{"compound": "Ti7CN6", "space_group": "C2/m", "system": "neutral N vacancy (site 2 of 3), 42-atom cell", "method": "optB86b-vdW", "average DOS within approximately ±0.4 eV of the Fermi level [states/eV per atom]": 0.410}
{"compound": "cubic perovskite BaFeO3", "method": "LDA", "average DOS within approximately ±0.4 eV of the Fermi level [states/eV per atom]": 0.302, "spin polarisation of the electronic states near the Fermi level [%]": -26.78, "maximum local spin moment [μ_B]": 2.745}
{"compound": "cubic Bi3Cu4In4Sb", "space_group": "No. 215", "method": "BEEF-vdW", "remark": "doubtful", "average DOS within approximately ±0.4 eV of the Fermi level [states/eV per atom]": 0.519}
{"compound": "Ta2V3Sn", "space_group": "P63/mmc", "system": "neutral Ta-on-Sn antisite, 36-atom cell", "method": "PBEsol", "average DOS within approximately ±0.4 eV of the Fermi level [states/eV per atom]": 0.986}
{"compound": "orthorhombic As2BiPd7", "space_group": "No. 69", "method": "LDA", "average DOS within approximately ±0.4 eV of the Fermi level [states/eV per atom]": 0.477}
{"compound": "trigonal AlAsIn3N3", "space_group": "No. 156", "system": "tin atom occupying an arsenic lattice site (SnAs), on 1 of 4 sublattice sites", "method": "MS1", "average DOS within approximately ±0.4 eV of the Fermi level [states/eV per atom]": 0.111}
{"compound": "hexagonal SnTi2", "space_group": "No. 194", "method": "HSE06", "average DOS within approximately ±0.4 eV of the Fermi level [states/eV per atom]": 0.430}
{"compound": "hexagonal HfMgPd2", "space_group": "No. 194", "method": "OFR2", "average DOS within approximately ±0.4 eV of the Fermi level [states/eV per atom]": 0.586}
{"compound": "MoSi2-type PdTi2", "space_group": "No. 139", "system": "aluminum atom occupying a palladium lattice site (AlPd), on 1 of 9 sublattice sites", "method": "PBEsol", "average DOS within approximately ±0.4 eV of the Fermi level [states/eV per atom]": 0.812}
{"compound": "La6Sn2NO", "space_group": "Fm-3m", "system": "Bi substituting for Sn, 1 in 8", "method": "r2SCAN+SOC", "average DOS within approximately ±0.4 eV of the Fermi level [states/eV per atom]": 0.786}
{"compound": "NaCl-type indium monophosphide", "system": "nickel atom occupying an indium lattice site (NiIn), on 1 of 16 sublattice sites", "method": "optB86b-vdW", "average DOS within approximately ±0.4 eV of the Fermi level [states/eV per atom]": 0.466}
{"compound": "cubic Mo7Nb9", "space_group": "No. 221", "system": "hafnium atom occupying a molybdenum lattice site (HfMo) (site 2 of 3), on 1 of 14 sublattice sites", "method": "PBEsol", "average DOS within approximately ±0.4 eV of the Fermi level [states/eV per atom]": 0.829}